Simulation summary

Q: What does r²SCAN+rVV10 give for SnS2 (P-3m1) (1T, uniaxial stress, tensile along [2-1-10], other stress components fully relaxed) (remark: past the first instability in r2SCAN+rVV10)?
A: The bond distance r_Sn–S (bond with the largest elongation, ε_tensile = 17.5%) is 2.759 Å, the bond distance r_Sn–S (bond with the largest elongation, ε_tensile = 20%) is 2.790 Å, the bond distance r_Sn–S (bond with the largest elongation, ε_tensile = 22.5%) is 2.821 Å, the bond distance r_Sn–S (bond with the largest elongation, ε_tensile = 25%) is 2.853 Å, the bond distance r_Sn–S (bond with the largest elongation, ε_tensile = 27.5%) is 2.885 Å and the bond distance r_Sn–S (bond with the largest elongation, ε_tensile = 30%) is 2.919 Å.